Within WC, ZnYMgGe<sub>2</sub> (#156) is found to have a cell volume per atom of 21.0 Å³/atom. AgRbCl<sub>2</sub> (#129) was studied in DFT-PBEsol, where its lowest optical-branch frequency at the BZ center (negative for an imaginary mode) equals 30.06 cm⁻¹, its ε<sub>∞</sub> (isotropic average) equals 3.235, its direction-averaged n(0) equals 1.798 and its Δn (n<sub>e</sub> − n<sub>o</sub>) equals -0.054. Within DFT (r2SCAN), Sc4SeS5 (Pm) is found to have an E<sub>form</sub> of -2.15 eV atom⁻¹. Within MVS, CuH<sub>2</sub>N (#113) is found to have a calculated minimum direct energy gap of 0.312 eV. Within DFT-PBEsol, MgYAuCu (F-43m) (remark: without LO-TO splitting) is found to have an ω<sub>max</sub>(Γ) of 226 cm⁻¹. Within DFT-PBEsol, HfScYMgO<sub>6</sub> (#146) is found to have a m<sub>e</sub>* of 1.02 m_0. Within HSE06+D3(BJ), AlSBr (#12) (fixed AlSCl cell) is found to have a calculated minimum direct energy gap of 4.312 eV. HgBe3S2Te2 (R3m) was studied in DFT (r2SCAN) (remark: without LO-TO splitting), where its ω<sub>max</sub>(Γ) equals 681 cm⁻¹.